Computed values

1. Sn7C (Pm): r²SCAN mass density 5.900 g/cm^3, average nearest-neighbor distance 2.528 Å, a 7.214 Å, cell parameter along the b axis 4.339 Å, c 7.580 Å, conventional-cell β 90.30 °
2. ordered Cs0.75Rb0.25GaH (Pm): r²SCAN mass density 3.047 g/cm^3, a 8.010 Å, cell parameter along the b axis 4.639 Å, conventional-cell β 103.6 °, d_avg (Cs site to first-shell neighbours) 3.478 Å
3. Ca3LuNP2 (Immm): r²SCAN mass density 4.061 g/cm^3, average nearest-neighbor distance 2.523 Å, a 4.522 Å, cell parameter along the b axis 4.532 Å, c 14.81 Å, average of the 2 shortest interatomic distances from the Lu site 2.261 Å
4. Rb2SiSb2 (Ibam): HSE06 mass density 3.711 g/cm^3, average nearest-neighbor distance 3.046 Å, a 7.673 Å, cell parameter along the b axis 14.68 Å, c 7.032 Å, average of the 4 shortest interatomic distances from the Si site 2.604 Å
5. MgVN2 (R-3m), spins alternating (11-20) planes: PBEsol mass density 4.761 g/cm^3, average nearest-neighbor distance 2.054 Å
6. MgNi2B2 (I4/mmm): PBEsol mass density 5.578 g/cm^3, average nearest-neighbor distance 2.059 Å, a 3.420 Å, c 8.313 Å, average of the 4 shortest interatomic distances from the Ni site 2.084 Å
7. AgNCO (Pm), Pm order with 0% unlike pairs: r2SCAN+D3(BJ) mass density 4.529 g/cm^3, average nearest-neighbor distance 1.486 Å
8. Ti2Pd2GaSb (Pmn2_1): HSE06 mass density 7.535 g/cm^3, average nearest-neighbor distance 2.560 Å
9. YNi4Cd (F-43m), -0.5% biaxial strain in the (001) plane: r²SCAN mass density 8.598 g/cm^3, average nearest-neighbor distance 2.578 Å, smallest first-neighbour distance of yttrium 2.881 Å, largest Y–ligand distance in the first coordination shell 3.013 Å, lattice strain perpendicular to the (001) planes 0.475 %
10. Cd3Se2Te (P2/m): r²SCAN mass density 6.911 g/cm^3, average nearest-neighbor distance 2.848 Å, a 7.164 Å, cell parameter along the b axis 4.113 Å, c 10.16 Å, conventional-cell β 90.19 °
11. CaMg5GaSn (C2/c): r²SCAN mass density 2.983 g/cm^3, average nearest-neighbor distance 2.858 Å, a 9.516 Å, cell parameter along the b axis 10.50 Å, c 8.831 Å, conventional-cell β 117.9 °
12. La2Pd4Pt2Si (C2/m): r²SCAN mass density 11.04 g/cm^3, average nearest-neighbor distance 2.574 Å, a 9.845 Å, cell parameter along the b axis 5.771 Å, c 6.105 Å, conventional-cell β 103.3 °